Simulation summary

We ran r2SCAN+rVV10 on cubic MoCo4Pt (F-43m) (remark: doubtful) and found that its density of states within about 0.4 eV of the Fermi level is 1.072 states/eV per atom, its spin polarisation near the Fermi level is -48.82 % and its largest spin moment on one atom is 1.891 μB.
We ran WC on rhombohedral Hf3Ti3Te4Se2 (R32) (1/1 superlattice) and found that its density of states within about 0.4 eV of the Fermi level is 0.353 states/eV per atom.
When orthorhombic ScCoB2 (Amm2) is calculated with WC, the density of states within about 0.4 eV of the Fermi level is 0.675 states/eV per atom.
When A15 Nb3Rh is calculated with r2SCAN-L, the density of states within about 0.4 eV of the Fermi level is 0.910 states/eV per atom.
When tetragonal MgCoPtIn (P4/mmm) (2/2 superlattice) is calculated with DFT (PBEsol), the density of states within about 0.4 eV of the Fermi level is 0.753 states/eV per atom.
We ran r2SCAN meta-GGA on monoclinic Ta2NiRh (P2/m) (2/2 superlattice) and found that its density of states within about 0.4 eV of the Fermi level is 0.875 states/eV per atom.
We ran r2SCAN meta-GGA on Ca2Ir3Pb (R-3m) and found that its density of states within about 0.4 eV of the Fermi level is 0.807 states/eV per atom.
When 1T-NbSe2 is calculated with r2SCAN meta-GGA, the density of states within about 0.4 eV of the Fermi level is 0.523 states/eV per atom.
When tetragonal VZnGa2 (I-4m2) is calculated with MS-PBEl, the density of states within about 0.4 eV of the Fermi level is 0.505 states/eV per atom.
When NbAlCo4 (F-43m) (1 + 1 superlattice) is calculated with MS1, the density of states within about 0.4 eV of the Fermi level is 1.116 states/eV per atom.
We ran WC on hexagonal Sr3Pb3N2Bi2 (P-6m2) (1/1 superlattice) and found that its density of states within about 0.4 eV of the Fermi level is 0.180 states/eV per atom.
We ran r2SCAN meta-GGA on tetragonal MoPdCoNiGe2 (P4mm) (1/1 superlattice) (remark: doubtful: the average over energy may be far from the value at the Fermi level itself, and can even change the other way) and found that its density of states within about 0.4 eV of the Fermi level is 0.786 states/eV per atom.